Calculated properties

RuO2(110) clean surface, reaction H2 → H* + H* (dissociative adsorption), 1.18 nm² simulation cell by transition-state theory on rev-vdW-DF2//r2SCAN+rVV10 (remark: r2SCAN+rVV10 missed its lab check on barriers; its electronic state is in doubt; r2SCAN+rVV10's magnetism here may be an artefact) -> log10 of the rate of crossing the barrier in s⁻¹ (from the gas at 1 Torr, per free site, 100 °C) 4.9, log10 of the rate of crossing the barrier in s⁻¹ (from the gas at 1 Torr, per free site, 200 °C) 4.6, log10 of the rate of crossing the barrier in s⁻¹ (from the gas at 1 Torr, per free site, 300 °C) 4.4, log10 of the rate of crossing the barrier in s⁻¹ (from the gas at 1 Torr, per free site, 400 °C) 4.2, log10 of the rate constant of crossing the barrier in s⁻¹ (from the adsorbed state, 100 °C) 8.5, log10 of the rate constant of crossing the barrier in s⁻¹ (from the adsorbed state, 200 °C) 9.3
dissociation of adsorbed B2 into 2 adsorbed B atoms on Co/Si-terminated CoSi(100) by r2SCAN+rVV10//rev-vdW-DF2 (remark: the same calculation in rev-vdW-DF2 missed its lab check; the surface itself rearranges; the saddle has no imaginary mode on a rigid slab; the slab's lower magnetic state isn't used; the top lies below the separated reactants or products) -> activation barrier from the adsorbed reactant 1.71 eV
Ru at the [1-10] Σ11 (113) symmetric tilt grain boundary in bcc Mo, replacing Mo at the most open boundary site, coverage of one solute atom per 0.99 nm² by r2SCAN (remark: this method missed its lab check) -> segregation energy from a substitutional site in bulk Mo (negative if bound) -0.33 eV
clean Ru(0001), band of the C-C stretch of CH3 bonded to C (one mode per cell) at the reacting site before the step Et* → CH2=CH2* + H* (earlier: Et is adsorbed alone), slab model with a cell area of 1.0 nm² by r2SCAN+rVV10 -> mean length of the stretching bonds 1.536 Å, Cartesian force constant between the bond's two atoms (along the bond) 15.5 eV/Å²